Computed values

1. a-Sc$_{0.8}$Nb$_{0.2}$O$_{1.7}$–GaN interface: dielectric-dependent PBE0 (remark: a learned potential made the glass) computed energy gap of the insulator 5.572 eV
2. interface of CdTe with Hg$_{x}$Mg$_{1-x}$Te (x = 0.125), strained to CdTe (001): HSE06 + spin-orbit coupling CBO (second layer relative to the first layer) 0.730 eV, VBO (first layer relative to the second layer) 0.459 eV, computed energy gap of the first layer 1.266 eV, computed energy gap of the second layer 2.456 eV